DFT results

t-zirconia, substitutional Ir impurity at the Zr site
functional: r2SCAN with HSE06 band edges
remark: spin-orbit coupling matters here, and is left out; less sure for a partly filled d or f shell; the host's gap may be too narrow
transition level above valence band (0/-1): 3.44 eV
transition level below conduction band (0/-1): 2.27 eV
transition level above valence band (-1/-3): 3.67 eV
transition level below conduction band (-1/-3): 2.04 eV

substitutional Ta on the Mo site of freestanding single-layer Janus MoSSe (2H phase)
functional: dielectric-dependent range-separated hybrid r2SCAN
remark: such values missed their lab check
transition level above valence band (+1/0): 0.14 eV
transition level below conduction band (+1/0): 2.45 eV
transition level relative to the vacuum level (+1/0): -6.19 eV
transition level above valence band (0/-1): 0.94 eV
transition level below conduction band (0/-1): 1.65 eV
transition level relative to the vacuum level (0/-1): -5.39 eV

monoclinic hafnium oxide (space group P2_1/c, no. 14), F interstitial defect, total magnetic moment 1 μB for q = 0 and 0 μB for q = -1, metastable configuration at q = -1
functional: HISS
remark: this method missed its lab check
transition level above valence band (0/-1): 2.24 eV
transition level below conduction band (0/-1): 4.34 eV

alpha-silicon nitride, P interstitial defect
functional: DFT-HSE06
remark: a lower state may be missing; the host's gap may be too narrow; this method missed its lab check
transition level above valence band (+3/+2): 0.77 eV
transition level below conduction band (+3/+2): 5.37 eV
transition level above valence band (+2/+1): 1.82 eV
transition level below conduction band (+2/+1): 4.32 eV
transition level above valence band (+1/0): 2.54 eV
transition level below conduction band (+1/0): 3.59 eV

C_Se in freestanding 1L WSe2 (2H phase, biaxial strain ε = +4%)
functional: r2SCAN+rVV10
remark: such values missed their lab check
transition level above valence band (0/-1): 1.13 eV
transition level below conduction band (0/-1): -0.01 eV
transition level relative to the vacuum level (0/-1): -4.27 eV

MgO (space group Fm-3m), Tc on Mg's site, in its lowest form at each charge
functional: DD-r2SCAN
remark: not checked against measurements
transition level above valence band (+2/+1): 3.97 eV
pressure coefficient of the transition level's height above the valence band (+2/+1): -12 meV/GPa
pressure coefficient of the transition level's depth below the conduction band (+2/+1): 77 meV/GPa

zinc blende GeSi (space group F-43m, no. 216), substitutional Hf impurity at the Si site
functional: DD-RSH-CAM
remark: spin-orbit coupling matters here, and is left out; less sure for a partly filled d or f shell
transition level above valence band (+1/0): 0.10 eV
transition level below conduction band (+1/0): 0.91 eV

InN (indium nitride), substitutional Zn impurity at the In site
functional: DFT-HSE06
remark: an unsure finite-size correction; this method missed its lab check
transition level above valence band (0/-1): 0.28 eV
transition level below conduction band (0/-1): 0.40 eV

cubic yttrium oxide (space group Ia-3, no. 206), substitutional Pt impurity at the Y site, Wyckoff 24d, CN = 6 (O), d_avg = 2.28 Å
functional: DFT-HSE06
remark: spin-orbit coupling matters here, and is left out; less sure for a partly filled d or f shell; the host's gap may be too narrow
transition level above valence band (+2/+1): 0.98 eV
transition level below conduction band (+2/+1): 4.67 eV
transition level above valence band (-1/-3): 3.88 eV
transition level below conduction band (-1/-3): 1.77 eV

Zr substitutional at the Mo site of freestanding single-layer 2H-MoS2
functional: rev-vdW-DF2
remark: such values missed their lab check
transition level above valence band (-1/-2): 1.63 eV
transition level below conduction band (-1/-2): 0.09 eV
transition level relative to the vacuum level (-1/-2): -4.53 eV

one Ti adatom on unsupported pentagonal single-layer PdSe2
functional: DFT-HSE06
remark: an unsure charge correction; such values missed their lab check
transition level above valence band (-1/-2): 2.73 eV
transition level below conduction band (-1/-2): -0.51 eV
transition level relative to the vacuum level (-1/-2): -3.25 eV

beta-MoSi2 (space group P6222), As on Si's site
functional: DD-RSH-CAM + a hydrogenic model with r2SCAN's band mass
remark: an unsure finite-size correction; this method missed its lab check
transition level above valence band (+1/0): 0.36 eV
transition level below conduction band (+1/0): 0.00 eV

beta-silicon carbide, B interstitial defect
functional: DFT-HSE06
remark: a lower state may be missing; a charge may not be stable; this method missed its lab check
transition level above valence band (+3/+2): 1.40 eV
transition level below conduction band (+3/+2): 0.83 eV
transition level above valence band (+2/+1): 1.59 eV
transition level below conduction band (+2/+1): 0.63 eV

AlSb (aluminum antimonide), Ti interstitial defect
functional: r2SCAN+rVV10 with HSE06 band edges
remark: a lower state may be missing; spin-orbit coupling matters here, and is left out; less sure for a partly filled d or f shell
transition level above valence band (+1/0): 1.60 eV
transition level below conduction band (+1/0): 0.16 eV

Sn adatom on freestanding monolayer 1T-SnSe2
functional: r2SCAN+rVV10 + SOC
remark: depends on the cell's size; a carrier spreads over the cell; such values missed their lab check
transition level above valence band (+2/+1): 0.12 eV
transition level below conduction band (+2/+1): 0.95 eV
transition level relative to the vacuum level (+2/+1): -6.17 eV
transition level above valence band (+1/0): 0.62 eV
transition level below conduction band (+1/0): 0.45 eV
transition level relative to the vacuum level (+1/0): -5.67 eV

InGaZnO4 (space group P2/m), Tc on Ga's site, with its cations ordered, net spin 3 μB at charge +1 and 4 μB at charge 0
functional: DFT-HSE06
transition level above valence band (+1/0): 2.70 eV
transition level below conduction band (+1/0): 0.32 eV

rutile (titanium dioxide), H interstitial defect
functional: DD-RSH-CAM
remark: not checked against measurements
transition level above valence band (+1/0): 3.40 eV
transition level below conduction band (+1/0): 0.68 eV

low quartz (silica), oxygen–silicon divacancy, total spin moment of 1 μB in the +1 charge state and 0 μB in the 0 charge state
functional: DFT-r2SCAN
remark: one charge is never the lowest (negative U); this method missed its lab check
transition level above valence band (+1/0): 0.43 eV
transition level below conduction band (+1/0): 6.18 eV

wurtzite BeO (space group P63mc), interstitial Cu
functional: G₀W₀@r2SCAN + r2SCAN relaxation energies
remark: a lower state may be missing; less sure for a partly filled d or f shell; the carriers may be the host's own; the host's gap may be too narrow; not converged with the cell's size; not checked against measurements
transition level above valence band (+2/+1): 2.92 eV
transition level above valence band (+1/-1): 8.34 eV

vacancy of Sb in free-standing monolayer antimonene (buckled honeycomb)
functional: r2SCAN+rVV10 + SOC
remark: depends on the cell's size; such values missed their lab check
transition level above valence band (+1/0): -0.21 eV
transition level below conduction band (+1/0): 1.44 eV
transition level relative to the vacuum level (+1/0): -5.01 eV

HfSiO4 (hafnium silicate) (space group I4_1/amd, no. 141), H interstitial defect, total spin moment of 0 μB in the +1 charge state and 1 μB in the 0 charge state
functional: DD-r2SCAN
remark: one charge is never the lowest (negative U)
transition level above valence band (+1/0): 6.84 eV
transition level below conduction band (+1/0): 1.74 eV

Ta substitutional at the W site of freestanding single-layer 2H-WTe2
functional: r2SCAN+rVV10
remark: such values missed their lab check
transition level above valence band (0/-1): 0.37 eV
transition level below conduction band (0/-1): 0.81 eV
transition level relative to the vacuum level (0/-1): -4.51 eV

rhombohedral indium monoselenide, Mg interstitial defect
functional: HSE06 + a hydrogenic model with r2SCAN's band mass
remark: a lower state may be missing; not converged with the cell's size; this method missed its lab check
transition level above valence band (+1/0): 1.14 eV
transition level below conduction band (+1/0): 0.02 eV

argutite (germanium dioxide), substitutional Si impurity at the O site
functional: r2SCAN with HSE06 band edges
remark: an unsure finite-size correction; the host's gap may be too narrow; the carriers probably lie mostly on the host's atoms
transition level above valence band (+4/+2): 2.32 eV
transition level below conduction band (+4/+2): 1.44 eV

cubic strontium titanate (space group Pm-3m, no. 221), F interstitial defect
functional: r2SCAN with HSE06 band edges
remark: a lower state may be missing; the host's gap is unsure; the carriers probably lie mostly on the host's atoms
transition level above valence band (+1/-1): 1.94 eV
transition level below conduction band (+1/-1): 1.39 eV

free-standing puckered monolayer SnSe with two neighboring selenium vacancies in the same atomic plane
functional: rev-vdW-DF2
remark: one charge is never the lowest in HSE06 (negative U); such values missed their lab check
transition level above valence band (0/-1): 0.83 eV
transition level below conduction band (0/-1): 0.19 eV
transition level relative to the vacuum level (0/-1): -3.71 eV

chromium adatom on a free-standing trigonal-prismatic (2H) WS2 monolayer
functional: r2SCAN+rVV10
remark: such values missed their lab check
transition level above valence band (+1/0): 1.18 eV
transition level below conduction band (+1/0): 0.79 eV
transition level relative to the vacuum level (+1/0): -4.77 eV

sinoite (disilicon dinitride oxide), O vacancy, total spin moment of 0 μB in the +2 charge state and 1 μB in the +1 charge state
functional: DFT-HSE06
remark: one charge is never the lowest (negative U)
transition level above valence band (+2/+1): 1.67 eV
transition level below conduction band (+2/+1): 4.92 eV

Li adatom on freestanding monolayer 1T-SnS2
functional: r2SCAN+rVV10 + SOC
remark: depends on the cell's size; such values missed their lab check
transition level above valence band (0/-1): 2.21 eV
transition level below conduction band (0/-1): -0.25 eV
transition level relative to the vacuum level (0/-1): -4.91 eV

wurtzite AlN (space group P63mc), interstitial W
functional: r2SCAN with HSE06 band edges
remark: a lower state may be missing; the guest may have taken a host atom's site; spin-orbit coupling matters here, and is left out; less sure for a partly filled d or f shell; an unsure finite-size correction; the host's gap may be too narrow
transition level above valence band (+5/+4): 0.46 eV
transition level below conduction band (+5/+4): 5.14 eV
transition level above valence band (+4/+3): 1.17 eV
transition level below conduction band (+4/+3): 4.43 eV

Cl substitutional at the Se site of freestanding single-layer 2H-MoSe2
functional: DFT-HSE06
remark: a charge is only barely stable; such values missed their lab check
transition level above valence band (0/-1): 1.96 eV
transition level below conduction band (0/-1): 0.02 eV
transition level relative to the vacuum level (0/-1): -3.77 eV

rutile SnO2 (space group P42/mnm), N on O's site next to N on O's site, in its lowest form at each charge
functional: DFT-HSE06
remark: not checked against measurements
transition level above valence band (0/-1): 2.41 eV
pressure coefficient of the transition level's height above the valence band (0/-1): 1 meV/GPa
pressure coefficient of the transition level's depth below the conduction band (0/-1): 54 meV/GPa